| Formula | Symmetry | Case | Theory | Harmonic mean of the directional hole effective masses [m_e] |
|---|---|---|---|---|
| SnSSe | Cm | sheet, 2 layers | r2SCAN+rVV10 | 0.367 |
| γ-InSe | R3m | sheet, 3 layers | LDA (VWN) | 1.418 |
| YScAlN₃ | Pmmm | - | LDA | 0.382 |
| TiPt₂S₂Se₄ | Cm | - | r2SCAN+D3(BJ) | 0.830 |